formula  symmetry  case  functional  result
Y2Au2Bi  P4/mbm, #127  -  PET-OMat-S (machine-learned potential)  lowest zone-centre optic mode frequency (negative when imaginary) 39.31 cm⁻¹
Ga7AlP8  R3m, #160  neutral point defect Vac_Ga (site 4 of 7), 48-atom cell  r²SCAN  avg. 1NN radial relaxation around the defect (+ outward, − inward) -0.131 Å; maximum displacement of a host atom from its unrelaxed position 0.141 Å
HfZrNb2Sn2  I4mm, #107  neutral point defect Vac_Hf, 30-atom cell  GGA-PBEsol  N(E) within ~0.4 eV of EF 0.699 states/eV per atom
TaVSi  P-62m  -  WC  N(E) within ~0.4 eV of EF 0.739 states/eV per atom; spin polarization near the Fermi level -18.23 %; largest single-site spin moment (m_max) 0.944 μB